DFT results

underdense amorphous InGaZnO₄ of density 5.24 g/cm³, O atom (bonded to 2 In and 1 Zn; to 3 In and 1 Zn without the defect; 2.68 Å from the defect) at interstitial H (charge -1; as H on metal; nearest metals In at 1.8 Å, In at 1.9 Å, Zn at 2.8 Å, Zn at 3.0 Å and Zn at 3.3 Å); LAK on r2SCAN geometries (remark: such values missed their lab check; a learned potential made the glass; usually not the lowest form at this charge; includes a lasting rearrangement of the glass); electric quadrupole coupling constant C_Q of the O-17 nucleus 2.50 MHz